First-principles data

According to r2SCAN molecular dynamics, a recoiling As atom in ordered In0.5Ga0.5As (CuAu-ordered zinc blende lattice, site with 2 Ga and 2 In neighbours, 144-atom simulation cell at 0 K, recoil launched along [-1 0.25 0.08], 41° from the nearest bond direction, its line passing 1.6 Å from the Ga atom 1.9 Å in front) (remark: not checked against measurements; from the kinematics of one head-on collision with a free atom) has a minimum H ion energy to give the threshold recoil (for any lasting damage) of 313 eV, a minimum He ion energy to give the threshold recoil (for any lasting damage) of 85.2 eV, a minimum B ion energy to give the threshold recoil (for any lasting damage) of 37.2 eV, a minimum F ion energy to give the threshold recoil (for any lasting damage) of 25.4 eV, a minimum Ar ion energy to give the threshold recoil (for any lasting damage) of 18.1 eV and a minimum As ion energy to give the threshold recoil (for any lasting damage) of 16.4 eV.